First-principles data

Within r2SCAN meta-GGA, AgHfF6 (space group Fm-3m) is found to have a computed smallest direct band-gap energy E$_{g}$,dir of 0.56 eV and a computed energy gap including spin-orbit interaction of 0.30 eV.
Within r²SCAN+U+rVV10, TlCo$_{2}$Br$_{6}$ (space group #15) is found to have a mean Tl Bader volume of 25.3 Å³, a mean Co Bader volume of 14.1 Å³ and a mean Br Bader volume of 36.9 Å³.
Within r2SCAN meta-GGA, Ca$_{3}$Mg$_{2}$In$_{3}$ (space group #71) is found to have a spectral reflectance R(λ) at 450 nm of 61 %, a spectral reflectance R(λ) at 550 nm of 65 %, a spectral reflectance R(λ) at 633 nm of 63 % and a spectral reflectance R(λ) at 650 nm of 62 %.
Ba2Ag5In4 (space group Fmmm) was studied in r2SCAN meta-GGA, where its hyperbolic window width equals 0.00 eV and its interband ε$_{2}$ averaged over 800–2500 nm equals 39.
Within HSE06 hybrid DFT, Rb2Co(H2P2O7)2·2H2O (space group P-1) is found to have a computed smallest direct band-gap energy E$_{g}$,dir of 5.15 eV.
Within r²SCAN+rVV10, Sc(NH$_{3}$)Br$_{3}$ (space group #2) is found to have a dE_g/dP of -173 meV/GPa, a computed V(dE_g/dV) of 2.36 eV, a computed dE_g^dir/d ln V of 2.23 eV and a K of 13.7 GPa.
Within r2SCAN meta-GGA, La3Ni2Ru2P4 (space group P-3m1) is found to have a mean La Bader volume of 21.0 Å³, a mean Ni Bader volume of 15.1 Å³, a mean Ru Bader volume of 18.1 Å³ and a mean P Bader volume of 19.5 Å³.
CaRhCu (space group #74) was studied in r2SCAN meta-GGA, where its Re(ε) at 633 nm equals -3.5 and its ε$_{2}$ at 633 nm equals 19.
Co(H$_{2}$PO$_{2}$)Cl·H$_{2}$O (space group #61) was studied in r²SCAN+U+rVV10, where its in-plane electron mass equals 49 m0, its electron DOS mass m$_{de}$ equals 27 m0, its 300 K effective density of conduction-band states N$_{C}$ equals 3.5e+21 per cm³, its energy offset of the next same-spin conduction band equals 0.00 eV, its m$_{h}$ equals 9.0 m0 and its in-plane hole effective mass equals 6.9 m0.
MgTi$_{3}$ (space group #187) was studied in r2SCAN meta-GGA, where its imaginary part of the interband dielectric function at 3 eV equals 16 and its imaginary part of the interband dielectric function at 5 eV equals 5.6.
Within r2SCAN meta-GGA, La4Pd12Al (space group Im-3m) is found to have an imaginary part of the interband dielectric function at 3 eV of 16 and an imaginary part of the interband dielectric function at 5 eV of 9.4.
CaMgAgIn (space group F-43m) was studied in r2SCAN meta-GGA, where its volume per atom equals 23 Å³/atom.